rev-vdW-DF2 gives the reaction Ru(dmpd)2* → Ru(CH3C(CH2)CHC(CH2)CH2)(dmpd)* + H* on Ru(10-15) precovered with 11.8 H per nm² (1.69 nm² cell, dmpd: 2,4-dimethylpentadienyl) a C-H separation at the saddle point for the dissociating bond of 1.61 Å, a ν‡ (magnitude of the imaginary frequency, fixed slab) of 750 cm⁻¹, a transition-state net Bader charge of the adsorbate of -0.57 e and a zero-point energy correction to the forward activation energy of -0.15 eV.

rev-vdW-DF2 predicts that CH3OH* dissociation to CH2OH* + H* on the RuAl(110) surface exposing both Al and Ru has a C-H separation at the saddle point for the dissociating bond of 1.47 Å, a ν‡ (magnitude of the imaginary frequency, fixed slab) of 841 cm⁻¹, a transition-state net Bader charge of the adsorbate of -0.17 e and a zero-point energy correction to the forward activation energy of -0.16 eV.

rev-vdW-DF2 predicts that CHC(O)O* → CC(O)O* + H* on Ir(100) has a C-H separation at the saddle point for the dissociating bond of 1.50 Å, a ν‡ (magnitude of the imaginary frequency, fixed slab) of 869 cm⁻¹, a transition-state net Bader charge of the adsorbate of -0.74 e and a zero-point energy correction to the forward activation energy of -0.16 eV.

rev-vdW-DF2 gives the reaction MoH2(EtCp)2* → MoH2(cyclo[C(CHCH3)CHCHCHCH])(EtCp)* + H* on Mo(110) precovered with 1.7 (EtCp) per nm² (supercell area of 1.75 nm²) a C-H separation at the saddle point for the dissociating bond of 1.61 Å, a ν‡ (magnitude of the imaginary frequency, fixed slab) of 1026 cm⁻¹, a transition-state net Bader charge of the adsorbate of -1.78 e and a zero-point energy correction to the forward activation energy of -0.16 eV.

rev-vdW-DF2 predicts that the reaction Cu(hfac)(vtms)* → Cu(CF3C(O)CC(CF3)O)(vtms)* + H* on Al-terminated θ-CuAl2(001) precovered with 1.6 CH3CH(CH2)CH3 per nm² (1.83 nm² cell, hfac: hexafluoroacetylacetonate, vtms: vinyltrimethylsilane, SiC5H12) (remark: the layer has a lower arrangement that the search missed) has a C-H separation at the saddle point for the dissociating bond of 1.76 Å, a ν‡ (magnitude of the imaginary frequency, fixed slab) of 1071 cm⁻¹, a transition-state net Bader charge of the adsorbate of -3.53 e and a zero-point energy correction to the forward activation energy of -0.24 eV.

rev-vdW-DF2 gives conversion of surface-bound cyclo[CCHCH(O)CHCH] to cyclo[CCCHCH(O)CH] by O adatoms, with OH* as co-product, on Rh(100) a C-H separation at the saddle point for the dissociating bond of 1.38 Å, a H-O separation at the saddle point for the nascent bond of 1.38 Å, a ν‡ (magnitude of the imaginary frequency, fixed slab) of 1579 cm⁻¹, a transition-state net Bader charge of the adsorbate of -1.44 e and a zero-point energy correction to the forward activation energy of -0.11 eV.

rev-vdW-DF2 gives the reaction N(CH3)2* → CH3NCH2* + H* on Ni/Si-terminated NiSi(010) (axes b < a < c) (remark: the barrier may be too low, as DFT didn't follow the whole path) a C-H separation at the saddle point for the dissociating bond of 1.93 Å, a ν‡ (magnitude of the imaginary frequency, fixed slab) of 92 cm⁻¹, a transition-state net Bader charge of the adsorbate of -0.79 e and a zero-point energy correction to the forward activation energy of -0.12 eV.

rev-vdW-DF2 gives the reaction CHOH* → COH* + H* on Si-terminated ZrSi2(021) (axes c < a < b) a C-H separation at the saddle point for the dissociating bond of 1.60 Å, a ν‡ (magnitude of the imaginary frequency, fixed slab) of 1148 cm⁻¹, a transition-state net Bader charge of the adsorbate of -1.39 e and a zero-point energy correction to the forward activation energy of -0.17 eV.

rev-vdW-DF2 gives CH3CH(CH3)NCCH3* dissociation to CH3CH(CH2)NCCH3* + H* on the CoSi2(110) surface exposing both Co and Si a C-H separation at the saddle point for the dissociating bond of 1.59 Å, a ν‡ (magnitude of the imaginary frequency, fixed slab) of 894 cm⁻¹, a transition-state net Bader charge of the adsorbate of -1.14 e and a zero-point energy correction to the forward activation energy of -0.15 eV.